Calculated properties

Crystal, Case, Method, Formation energy [eV]
α-germanium selenide, "neutral missing selenium atom, Se-rich", r²SCAN+D4, 2.21